Simulation summary

one S atom on free-standing pristine monolayer 1H-WSe2 / HSE06-D3(BJ) on r2SCAN+rVV10 geometries (remark: r2SCAN+rVV10 missed the one such barrier measured; bonds of the sheet break open; the guest pulls one of the sheet's atoms from its place; a trap on the path costs more to leave; the atom probably desorbs more easily than it passes; partly strain, at r2SCAN+rVV10's lattice constant) / activation energy for crossing the sheet from the site where it lands: 4.23 eV
first intermediate in the aqueous cleavage of the Si-Ge bond of Si(OH)₃-GeH₃ (a cluster model of SiGe) by HF₂⁻ with NH₄⁺, 3 further explicit waters, etchant at 1 mol/L, its parts already together, associative path; at this point: adduct / B3LYP-D4/C-PCM / Si–Ge(leaving group) distance: 2.401 Å / Si–F bond distance (new bond): 1.760 Å / angle subtended at the central atom by the added group and the leaving group: 90 degrees
diamond-cubic Ge in Fd3̄m, cubic, Ga(Ge)-Fᵢ pair, at the measured lattice, charge 0, atom: F with 1 Ge at 1.86 Å and 1 Ga at 1.93 Å, part of the defect / r²SCAN / ground-state partial charge on fluorine from Bader analysis: -0.78 e
polar orthorhombic (Pca21) ZrO2 with La on 6.25% of the cation sites and Cl on 3.12% of the anion sites, stress-free, one quasi-random Zr30La2O62Cl2 cell / r2SCAN+rVV10 (remark: not checked against measurements) / a-axis lattice constant: 5.334 Å / unit-cell dimension along the b axis: 5.128 Å / unit-cell parameter c: 5.146 Å
α-cristobalite SiO₂(101) terminated by 4.9 non-geminal single silanol groups per nm², reaction O-SiH(NMe2)2* + NH3 → O-SiH(NH2)(NMe2)* + HNMe2 (co-reactant's ligand exchange; following O-H* + SiH(NMe2)3 → O-SiH(NMe2)2* + HNMe2; the grafted Si is bonded to one O of the surface), surface supercell of 1.63 nm² / ωB97M-V//r2SCAN+rVV10 (remark: r2SCAN+rVV10 missed its lab check on barriers; a higher saddle may lie on the way; the saddle covers only a later part of the step; the saddle may be that of another motion) / activation barrier, largest rise from a minimum to a saddle: 0.70 eV / transition-state energy relative to the separated reactants: 0.04 eV
MgZnO₂ in Pmc2₁, orthorhombic, Bᵢ, atomically ordered alloy, growth limit most favourable to defect formation, boron chemical potential of -2.01 eV measured from the element / r2SCAN with HSE06 band edges + a hydrogenic model with r2SCAN's band mass (remark: a lower state may be missing; the host itself is unstable; the chemical potentials are unsure; not checked against measurements) / energy of formation for net charge 0 with the electron chemical potential at the VBM: 5.15 eV
Si–O scission in SiO₂ by NH₂OH(aq) (attacking atom: O, cluster model: Si(OSiH₃)₂F-OSiH₃), explicit solvation by 3 further H2O, 1 mol dm⁻³ etchant, by an associative mechanism / r2SCAN-D4/SMD//B3LYP-D4 (remark: this method missed its lab check; the change with temperature is unreliable) / log10 k (Eyring, per bond, k in s⁻¹, 80 °C, 1 M etchant): 0.7
sapphire (Al₂O₃), Hf(Al)-Si(Al) pair, charge +1, spin 1/2, about C3 symmetry, nucleus: Hf with 6 O at 2.04 to 2.07 Å, part of the defect, 2.7 Å from the atom with the most spin / DD-PBE0 on HSE06 geometries (remark: this charge is never the stable one) / ∫(ρ↑ − ρ↓) dV over the atom's Voronoi cell: 0.116 electrons